Crystal & Method & Remark & Bond dissociation energy at 0 K [eV] \\
\hline
unimolecular gas-phase decomposition of WO(OH) to WO + OH & ωB97M-V//ωB97X-D3(BJ) & not checked against measurements; a ground state's spin is unsure & 4.77 \\
Ge + NH$_{2}$ dissociation channel of the isolated Ge(NH$_{2}$) molecule & CCSD(T)//ωB97X-D3(BJ) & not checked against measurements; an atom's spin-orbit lowering may be too small & 3.61 \\
reaction InFCl(g) → InF(g) + Cl(g) & r²SCAN-D4//ωB97X-D3(BJ) & not checked against measurements & 1.93 \\
dissociation of gaseous (CuI)2 into its monomers & r²SCAN-D4//ωB97X-D3(BJ) & not checked against measurements & 2.59 \\